Computed values

r²SCAN+rVV10 predicts that Mg₂Cd₂SeTe₃ [P3m1] has a directionally averaged hole effective mass (harmonic mean) of 0.360 m_e.
TM gives NaAuS2 [C2/m] a directionally averaged hole effective mass (harmonic mean) of 0.524 m_e.